Calculated properties

formula & space group & system & method & result & measured \\
\hline
K3LiO2 & Pn-3m & at 4 GPa & r2SCAN meta-GGA & unit cell dimension a 5.953 Å; crystal density 2.459 g/cc; average distance from each atom to its closest neighbor 2.578 Å; min. Li–1NN distance 2.578 Å; longest Li–neighbour distance in the first coordination sphere 2.578 Å; volume change -8.466 % & - \\
WVO$_{4}$ & No. 71 & - & GGA-PBEsol & unit cell dimension a 5.605 Å; unit cell dimension b 6.572 Å; c 6.753 Å; crystal density 7.978 g/cc; average distance from each atom to its closest neighbor 1.935 Å & - \\
GeSi$_{5}$N$_{8}$ & No. 82 & - & GGA-PBE & unit cell dimension a 6.536 Å; c 6.585 Å; crystal density 3.838 g/cc; average distance from each atom to its closest neighbor 1.758 Å; min. N–1NN distance 1.740 Å; longest N–neighbour distance in the first coordination sphere 1.847 Å & - \\
CdZnSeTe & No. 6 & +1% biaxial strain in the (001) plane & GGA-PBE & unit cell dimension a 7.202 Å; unit cell dimension b 4.403 Å; c 7.541 Å; crystal density 5.338 g/cc; average distance from each atom to its closest neighbor 2.606 Å; min. Se–1NN distance 2.489 Å & - \\
La3Ir8Ag & R3m & -0.75% biaxial strain in the (0001) plane & GGA-PBEsol & unit cell dimension a 5.318 Å; c 26.54 Å; crystal density 15.81 g/cc; average distance from each atom to its closest neighbor 2.763 Å; min. La–1NN distance 3.055 Å; longest La–neighbour distance in the first coordination sphere 3.746 Å & - \\
Ga$_{2}$PAs & No. 156 & P3m1 order with 33% unlike pairs & DFT-LDA & unit cell dimension a 3.887 Å; c 19.03 Å; crystal density 4.908 g/cc; average distance from each atom to its closest neighbor 2.361 Å & - \\
Zn$_{6}$GaAl$_{3}$O$_{12}$ & No. 8 & +1% uniaxial strain along [001] & GGA-PBE & unit cell dimension a 28.00 Å; unit cell dimension b 3.146 Å; c 5.535 Å; crystal density 5.016 g/cc; average distance from each atom to its closest neighbor 1.950 Å; min. Al–1NN distance 1.787 Å & - \\
La$_{2}$ScAlO$_{6}$ & No. 123 & at 10 GPa & GGA-PBE & unit cell dimension a 3.903 Å; c 7.681 Å; crystal density 6.324 g/cc; average distance from each atom to its closest neighbor 2.057 Å; min. Al–1NN distance 1.806 Å; longest Al–neighbour distance in the first coordination sphere 1.952 Å & - \\
CuInSSe & No. 25 & - & r2SCAN meta-GGA & unit cell dimension a 4.013 Å; unit cell dimension b 4.032 Å; c 5.645 Å; crystal density 5.261 g/cc; average distance from each atom to its closest neighbor 2.389 Å & - \\
rutile-type calcium dibromide & - & +2% uniaxial strain along [110] & GGA-PBEsol & unit cell dimension a 6.819 Å; c 4.283 Å; crystal density 3.334 g/cc; average distance from each atom to its closest neighbor 2.870 Å; min. Ca–1NN distance 2.859 Å; longest Ca–neighbour distance in the first coordination sphere 2.933 Å & unstrained CaBr2 (orthorhombic, Pnnm): density = 3.353 g/cm³ (298 K) \\
Hf$_{2}$TiVO$_{8}$ & No. 6 & +2.25% biaxial strain in the (010) plane & GGA-PBEsol & unit cell dimension a 6.315 Å; unit cell dimension b 3.774 Å; c 9.447 Å; crystal density 4.308 g/cc; average distance from each atom to its closest neighbor 1.887 Å; min. Hf–1NN distance 1.929 Å & - \\
In4As3Sb & Cm & -1.6% uniaxial strain along [100] & GGA-PBEsol & unit cell dimension a 14.30 Å; unit cell dimension b 4.395 Å; c 7.634 Å; crystal density 5.659 g/cc; average distance from each atom to its closest neighbor 2.644 Å; min. In–1NN distance 2.613 Å & - \\